Calculated properties

At the hybrid DFT (HSE06) level, the (Si$_\text{Hf}$ + H$_\text{i}$) complex in ferroelectric orthorhombic hafnium dioxide (charge 0, spin 1/2, about C1 symmetry, nucleus: O with 3 Hf at 2.06 to 2.13 Å, 2.78 Å from the atom with the most spin) (remark: this charge is never the stable one; the electron may be partly the host's own) shows an isotropic ¹⁷O HFCC of -18.8 MHz, a ¹⁷O anisotropic HFCC A$_{aniso}$ (A∥ = A$_{iso}$ + 2A_aniso) of -3.83 MHz, a ¹⁷O NQCC of 1.57 MHz, a η$_{EFG}$ of 0.78, a Voronoi atomic spin population ρ of 0.033 electrons and a PAW-sphere s spin population of the atom of 0.002 electrons.
At the PBEsol on HSE06 geometries level, vanadium (V, which isn't a vacancy) on Mg's site in MgO (space group Fm-3m) (charge +1, spin 1, about D4h symmetry, nucleus: O with 1 V at 2.08 Å and 5 Mg at 2.11 to 2.14 Å, 2.08 Å from the atom with the most spin, mean of 2 alike) shows an isotropic ¹⁷O HFCC of 1.74 MHz, a ¹⁷O anisotropic HFCC A$_{aniso}$ (A∥ = A$_{iso}$ + 2A_aniso) of 2.03 MHz, a ¹⁷O NQCC of -1.55 MHz and a Voronoi atomic spin population ρ of 0.049 electrons.
At the DD-PBE0 on HSE06 geometries level, the (Al$_\text{Hf}$ + N$_\text{O}$) complex in hafnium zirconate (HfZrO$_{4}$) (space group Pc, no. 7) (polar orthorhombic phase, Hf and Zr in alternate (001) planes, charge +3, spin 1/2, on the O site with 2 Hf and 1 Zr at a mean 2.11 Å, about C1 symmetry, nucleus: O with 1 N at 1.34 Å and 2 Zr at 2.22 to 2.32 Å, 1.34 Å from the atom with the most spin) shows an isotropic ¹⁷O HFCC of -11.4 MHz, a ¹⁷O anisotropic HFCC A$_{aniso}$ (A∥ = A$_{iso}$ + 2A_aniso) of -22.7 MHz, a ¹⁷O NQCC of -12.9 MHz and a Voronoi atomic spin population ρ of 0.123 electrons.
According to hybrid DFT (HSE06), the (Ga$_\text{Al}$ + V$_\text{O}$) complex in theta-aluminium oxide (charge -1, spin 1/2, on the Al site with 4 O at a mean 1.77 Å and the O site with 3 Al at a mean 1.79 Å, about C1 symmetry, nucleus: O with 4 Al at 1.79 to 2.03 Å, 2.03 Å from the atom with the most spin) has an isotropic ¹⁷O HFCC of -63.7 MHz, a ¹⁷O anisotropic HFCC A$_{aniso}$ (A∥ = A$_{iso}$ + 2A_aniso) of -5.55 MHz, a ¹⁷O NQCC of -1.29 MHz, a η$_{EFG}$ of 0.31, a Voronoi atomic spin population ρ of 0.052 electrons and a PAW-sphere s spin population of the atom of 0.007 electrons.
At the DD-PBE0 on HSE06 geometries level, the (Ge$_\text{Zr}$ + Mg$_\text{Zr}$) complex in baddeleyite (zirconium oxide) (charge -1, spin 1/2, about C1 symmetry, nucleus: O with 1 Ge at 1.85 Å and 1 Zr at 2.16 Å, with the most spin) (remark: this charge is never the stable one) shows an isotropic ¹⁷O HFCC of -49.7 MHz, a ¹⁷O anisotropic HFCC A$_{aniso}$ (A∥ = A$_{iso}$ + 2A_aniso) of -92.9 MHz, a ¹⁷O NQCC of 9.10 MHz and a Voronoi atomic spin population ρ of 0.583 electrons.
According to DD-PBE0 on HSE06 geometries, the (C$_\text{Si}$ + Na$_\text{i}$) complex in α-quartz silicon dioxide (charge 0, spin 1/2, about C1 symmetry, nucleus: O with 1 C at 1.32 Å and 1 Si at 1.61 Å, 1.32 Å from the atom with the most spin) has an isotropic ¹⁷O HFCC of -83.4 MHz, a ¹⁷O anisotropic HFCC A$_{aniso}$ (A∥ = A$_{iso}$ + 2A_aniso) of -14.7 MHz, a ¹⁷O NQCC of -10.5 MHz and a Voronoi atomic spin population ρ of 0.086 electrons.
According to DD-PBE0 on HSE06 geometries, Cr on Ge's site in rutile GeO2 (space group P42/mnm) (charge -1, spin 3/2, about D2h symmetry, nucleus: O with 2 Ge at 1.84 to 1.86 Å and 1 Cr at 1.94 Å, 1.94 Å from the atom with the most spin, mean of 4 alike) has an isotropic ¹⁷O HFCC of 3.26 MHz, a ¹⁷O anisotropic HFCC A$_{aniso}$ (A∥ = A$_{iso}$ + 2A_aniso) of -1.42 MHz, a ¹⁷O NQCC of 6.95 MHz and a Voronoi atomic spin population ρ of 0.025 electrons.
According to DD-PBE0 on HSE06 geometries, the (Si$_\text{Y}$ + V$_\text{O}$) complex in bixbyite yttrium(III) oxide (charge 0, spin 1/2, on the Y site with 6 O at a mean 2.28 Å, about C1 symmetry, nucleus: O with 1 Si at 1.68 Å and 3 Y at 2.41 to 2.48 Å, 1.68 Å from the atom with the most spin) (remark: this charge is never the stable one) has an isotropic ¹⁷O HFCC of -6.71 MHz, a ¹⁷O anisotropic HFCC A$_{aniso}$ (A∥ = A$_{iso}$ + 2A_aniso) of -7.42 MHz, a ¹⁷O NQCC of -2.53 MHz and a Voronoi atomic spin population ρ of 0.045 electrons.
At the DD-PBE0 on HSE06 geometries level, Cr on Ti's site in anatase TiO2 (space group I41/amd) (charge +1, spin 1/2, about Cs symmetry, nucleus: O with 1 Cr at 1.63 Å and 2 Ti at 2.24 to 2.35 Å, 1.63 Å from the atom with the most spin) shows an isotropic ¹⁷O HFCC of 9.30 MHz, a ¹⁷O anisotropic HFCC A$_{aniso}$ (A∥ = A$_{iso}$ + 2A_aniso) of 9.65 MHz, a ¹⁷O NQCC of 2.13 MHz and a Voronoi atomic spin population ρ of -0.143 electrons.
At the PBEsol on HSE06 geometries level, N on O's site in ZrSiO4 (space group I41/amd) (charge +3, spin 1, about C1 symmetry, nucleus: O with 1 Si at 1.62 Å and 2 Zr at 2.16 to 2.27 Å, 2.53 Å from the atom with the most spin) (remark: this charge is never the stable one; a lower, rearranged state exists) shows an isotropic ¹⁷O HFCC of -7.31 MHz, a ¹⁷O anisotropic HFCC A$_{aniso}$ (A∥ = A$_{iso}$ + 2A_aniso) of -5.76 MHz, a ¹⁷O NQCC of -2.25 MHz and a Voronoi atomic spin population ρ of 0.068 electrons.
According to DD-PBE0 on HSE06 geometries, the Bi$_\text{Hf}$ defect in hafnium orthosilicate (HfSiO$_{4}$) (space group I4$_{1}$/amd, no. 141) (charge 0, spin 1/2, about D2d symmetry, nucleus: O with 1 Si at 1.63 Å, 1 Hf at 2.20 Å and 1 Bi at 2.21 Å, 2.21 Å from the atom with the most spin, mean of 4 alike) has an isotropic ¹⁷O HFCC of -65.8 MHz, a ¹⁷O anisotropic HFCC A$_{aniso}$ (A∥ = A$_{iso}$ + 2A_aniso) of -16.8 MHz, a ¹⁷O NQCC of 4.05 MHz and a Voronoi atomic spin population ρ of 0.099 electrons.
According to DD-PBE0 on HSE06 geometries, Li on Zn's site next to Na on Zn's site in wurtzite ZnO (space group P63mc) (charge -1, spin 1/2, about C1 symmetry, nucleus: O with 2 Zn at 1.99 to 2.01 Å, 1 Li at 2.04 Å and 1 Na at 2.28 Å, with the most spin) has an isotropic ¹⁷O HFCC of -46.6 MHz, a ¹⁷O anisotropic HFCC A$_{aniso}$ (A∥ = A$_{iso}$ + 2A_aniso) of -123 MHz, a ¹⁷O NQCC of -14.0 MHz and a Voronoi atomic spin population ρ of 0.832 electrons.
At the r2SCAN on HSE06 geometries level, the (Y$_\text{La}$ + O$_\text{i}$) complex in hexagonal lanthanum(III) oxide (charge -1, spin 1/2, about Cs symmetry, nucleus: O with 1 O at 2.09 Å and 5 La at 2.35 to 3.22 Å, 2.09 Å from the atom with the most spin) (remark: this charge is never the stable one; in a test radical the isotropic part was over 25% off the all-electron value) shows an isotropic ¹⁷O HFCC of -125 MHz and a ¹⁷O anisotropic HFCC A$_{aniso}$ (A∥ = A$_{iso}$ + 2A_aniso) of -64.9 MHz.
At the PBEsol on HSE06 geometries level, In on Ga's site next to a vacancy of O in beta-Ga2O3 (space group C2/m) (charge +1, spin 1/2, on the Ga site with 4 O at a mean 1.84 Å and the O site with 3 Ga at a mean 1.91 Å, about Cs symmetry, nucleus: O with 4 Ga at 1.92 to 2.08 Å, 3.99 Å from the atom with the most spin) (remark: this charge is never the stable one) shows an isotropic ¹⁷O HFCC of -24.7 MHz, a ¹⁷O anisotropic HFCC A$_{aniso}$ (A∥ = A$_{iso}$ + 2A_aniso) of -2.67 MHz and a Voronoi atomic spin population ρ of 0.022 electrons.